Within r²SCAN+rVV10, a neutral Co vacancy (V_Co) in Co4InSe8 (F-43m) (26-atom supercell) is found to have a near-Fermi-level density of states (DOS, window half-width ≈ 0.4 eV) of 0.566 states/eV per atom.

Within r2SCAN meta-GGA, a neutral Rh vacancy in Ca2RhGeSn (C2/m) (30-atom cell) is found to have a near-Fermi-level density of states (DOS, window half-width ≈ 0.4 eV) of 0.456 states/eV per atom.

Fe substituting for Ni in CaNi4Sn2 (I4/mcm) (1 in 16) was studied in HSE03, where its near-Fermi-level density of states (DOS, window half-width ≈ 0.4 eV) equals 0.431 states/eV per atom, its spin polarization near the Fermi level equals -4.80 % and its largest local magnetic moment (spin contribution) equals 3.274 μB.

Within HSE03, Cd on the Ti site (Cd_Ti) in C15 TiCo2 (1 in every 8 substituted) is found to have a near-Fermi-level density of states (DOS, window half-width ≈ 0.4 eV) of 0.927 states/eV per atom.

Within vdW-DF2, Ir substituting for Ru in La2RuCo3 (P63/mmc) (1 in 6) is found to have a near-Fermi-level density of states (DOS, window half-width ≈ 0.4 eV) of 1.561 states/eV per atom.

Zn substituting for Ga in LaRhPdGa2 (I-4m2) (1 in 10) was studied in r2SCAN meta-GGA, where its near-Fermi-level density of states (DOS, window half-width ≈ 0.4 eV) equals 0.581 states/eV per atom.

Within HSE06 hybrid DFT, a neutral Sn vacancy (V_Sn) in YAu4Sn (P4/mmm) (24-atom supercell) is found to have a near-Fermi-level density of states (DOS, window half-width ≈ 0.4 eV) of 0.336 states/eV per atom.

Mo on the Ti site (Mo_Ti) (site 1 of 7) in Ti7WC6N2 (Pm) (1 in every 14 substituted) was studied in HSE06 hybrid DFT, where its near-Fermi-level density of states (DOS, window half-width ≈ 0.4 eV) equals 0.261 states/eV per atom.